1. MgCuAs, slab model of the (11-20) surface, approximately 8 Å thick, indexed in the unit cell of the ordered structure: HSEsol+SOC (remark: doubtful: this k-mesh is coarse for a metal) E<sub>vac</sub> − E<sub>VBM</sub> 4.67 eV
2. hexagonal USi<sub>2</sub>(11-20) surface, 8.0 Å thick layer: DFT-LDA DOS near E<sub>F</sub> (about ±0.2 eV) 2.223 states/eV per atom, near-E<sub>F</sub> spin polarization 54.62 %, highest spin magnetic moment among all atomic sites 1.538 Bohr magnetons
3. Ti<sub>2</sub>GaSi<sub>2</sub> (space group C2/m): r2SCAN meta-GGA DOS near E<sub>F</sub> (about ±0.4 eV) 0.505 states/eV per atom
4. RhAu<sub>3</sub>Cu<sub>4</sub>(100) surface (space group C2/m), 4.0 Å thick layer: N12 electron work function 4.73 eV